First-principles data

Crystal; Case; Functional; Remark; Ionisation potential of the dopant-side surface [eV]; E_vac − E_VBM at the far surface [eV]; χ (dopant-side surface) [eV]; Electron affinity (EA) at the face farther from the dopants [eV]; Calculated bandgap (counting any surface states) [eV]
unsupported (010) nanosheet comprising 6 cationic layers of orthorhombic Pca21-ZrO2; polar c axis, 2×1 surface cell (54 Å²), unpassivated, 2 Y_Zr + 1 V_O per cell, Y in the surface cation layer; r2SCAN+rVV10; "not checked against measurements; the k-mesh can miss a band edge"; 6.47; 7.99; 2.57; 4.09; 3.9
unsupported (100) nanosheet comprising 6 cationic layers of orthorhombic Pca21-ZrO2; polar axis along c, 1×2 supercell, clean surfaces, 2 Nd substituting for Zr in the second cation layer, 1 O vacancy, both per 51 Å² supercell; one-shot HSE06 on r2SCAN+rVV10 orbitals and geometries; "not checked against measurements; the k-mesh can miss a band edge; 4f levels left out"; 7.67; 8.34; 2.92; 3.59; 4.8